Within GGA-PBEsol, Pb2ZrTiO6 (Amm2) (+2.25% biaxial strain in the (001) plane) is found to have a largest Pb–ligand distance in the first coordination shell of 3.053 angstrom and a (001) out-of-plane strain of -2.626 %.